DFT results

According to DFT-PBEsol, the (100) surface of HgSe (Pmn21) (9.8 Å film) has an electron affinity (EA) of 5.0 eV.
According to DFT-HSE06, the (11-20) surface of MgPb<sub>2</sub>SSe<sub>2</sub> (P3m1) (slab thickness = 8.2 Å) has an electron affinity (EA) of 3.1 eV.